First-principles data

## HgGeS, (11-20) surface slab, ~9 Å thick, outermost Ge replaced by Pb
SOGGA results
E_vac − E_CBM: 3.52 eV

## MgIn₂Te₄ (space group Ama2, #40)
HSE06 results
crystal density: 5.020 g/cm3
avg. NN distance r_NN: 2.784 Å
a: 8.969 Å
b lattice parameter: 8.955 Å
lattice constant c: 12.59 Å
mean separation ⟨d⟩ between indium and its 4 closest neighbors: 2.820 Å
experimental value: MgIn2Te4 (β-Cu2HgI4 type, I-42m): density = 5.39 g/cm³

## (11-20) Rb₃OI surface (space group P6₃/mmc, #194), 7.7-Å-thick slab
HSE06 results
theoretical bandgap energy: 1.93 eV

## Cd2Hg4SeS5 (space group P1)
HSE06 results
theoretical bandgap energy: 0.85 eV

## Ba₄Ru₃O₁₀ (space group Cmce, #64)
r2SCAN results
ΔH_f: -2.16 eV atom⁻¹

## (010) Au₃In₅Sb surface (space group Imm2, #44), 20.9-Å-thick slab
WC results
work function: 4.20 eV

## V₂Mo₂Si₇Ge (space group Cm, #8)
r2SCAN results
near-Fermi-level density of states (DOS, window half-width ≈ 0.4 eV): 0.307 states/eV per atom
G_VRH: 159.5 GPa
E_VRH: 376.4 GPa
mixing energy relative to VMoGe₄ and VMoSi₄ in the Cmme structure: 9.997 meV/atom
Hill-averaged Poisson ratio: 0.180
polycrystalline P-wave velocity: 8.323 km s⁻¹

## Cs₂AgCl₇ (space group I4/mmm, #139)
PBEsol results
lowest optical phonon frequency at Γ (imaginary shown as negative): 33.71 cm-1

## Rb2Na4AsP (space group Pmm2)
LDA results
remark: doubtful: it includes the strain energy of another functional's geometry
ΔH_f: -0.35 eV atom⁻¹

## LaAgCuZn₃ (space group P-6m2, #187)
r2SCAN+SOC results
near-Fermi-level density of states (DOS, window half-width ≈ 0.4 eV): 0.470 states/eV per atom

## Cu₁₁Sb₃ (space group Pm, #6), neutral antimony-site vacancy (site 1 of 3), 28-site supercell, μ_Cu at the Cu-rich limit
r2SCAN-L results
remark: doubtful: it includes the strain energy of another functional's geometry
energy of formation: 1.26 eV

## Sc2PBi (space group P63/mmc), (11-20) surface, 9.4 Å film
HSE06 results
remark: doubtful: it includes the strain energy of another functional's geometry
surface energy per unit area: 1.16 J m-2

## Na₂CdGeSe₄ (space group I-4, #82)
LDA results
theoretical largest energy gap near the Fermi level: 1.373 eV
theoretical ε(lowest unoccupied) − ε(highest occupied): 1.373 eV

## Ca3Co4Ga2 (space group C2/m), (010) surface, 6.1 Å film
r2SCAN results
remark: doubtful: it includes the strain energy of another functional's geometry
surface energy per unit area: 1.25 J m-2

## (11-20) TiTaCN surface (space group R3m, #160), 4.6-Å-thick slab
PBEsol results
work function: 3.95 eV

## Ba₂Cu₆P₃ (space group P-62m, #189), lanthanum substitutional on barium, 1/6 substitution
HSE06 results
energy of substitution: -0.13 eV

## (110) ZnTe surface (space group F-43m, #216), 12.8-Å-thick slab
LAK results
theoretical bandgap energy: 2.27 eV
experimental value: bulk ZnTe (F-43m): band gap = 2.26 eV (298 K)

## MgZn₅S₅Se (space group P3m1, #156), neutral zinc-site vacancy (site 5 of 5), vs. pure elements, 36 atoms/cell
MACE-MPA-0 (machine-learned potential) results
energy of formation: 3.81 eV

## CsK3Au2Sb2 (space group Pm), neutral Au-on-Cs antisite, 32-atom cell, from the pure elements
MS-B86bl results
remark: doubtful: it includes the strain energy of another functional's geometry
energy of formation: 0.69 eV

## CaPtIn₅ (space group P4/mmm, #123)
HSE06 results
near-Fermi-level density of states (DOS, window half-width ≈ 0.4 eV): 0.295 states/eV per atom

## V₅Au (space group Cmmm, #65), silver substitutional on gold, 1/4 substitution
PBEsol results
energy of substitution: 1.12 eV

## ordered Mg₀.₆₂₅Zn₀.₃₇₅ (space group P6₃/mcm, #193), tin substitutional on magnesium (8-fold site), 1/20 substitution
PBEsol results
energy of substitution: 0.12 eV

## HfZr₃W₄Ag₄ (space group I4mm, #107)
PBEsol results
transverse acoustic velocity v_T in polycrystalline form: 2.213 km s⁻¹
Debye temperature from elastic constants: 283.6 K

## Y₂Se₃ (space group R-3c, #167)
PBEsol results
B_0: 64 GPa

## Pt3Cu7 (space group C2/m), (010) surface, 7.5 Å film
PET-OMat-S (machine-learned potential) results
surface energy per unit area: 1.73 J m-2

## W3B (space group Cmcm), (010) surface, 4.6 Å film
r2SCAN results
surface energy per unit area: 3.29 J m-2

## BaO, (10-10) surface slab, ca. 8 Å thick
PBEsol results
a: 4.491 Å
b lattice parameter: 5.523 Å
avg. NN distance r_NN: 2.516 Å
thickness t measured between outermost atomic centres: 5.290 Å

## Mg2Si (space group Pnma), Ga substituting for Si, 1 in 16
r2SCAN results
energy of substitution: 0.20 eV

## Sr5Al5Sn (space group P-6m2), Hg substituting for Al (3-fold site), 1 in 20
HSE06 results
remark: doubtful
energy of substitution: -0.34 eV

## Cd3Hg3SeTe5 (space group P3m1), neutral Cd vacancy (site 2 of 3), 36-atom cell, from the pure elements
PBEsol results
energy of formation: 2.37 eV

## BaCu₂O₄ (space group I4₁/a, #88), neutral barium-site vacancy, 28-atom simulation cell
r2SCAN results
total spin moment per cell: 1.999 Bohr magnetons
highest spin moment of any atom: 0.181 Bohr magnetons

## YO2 (space group C2/m), (010) surface, 3.7 Å film
LDA results
E_vac − E_CBM: 2.19 eV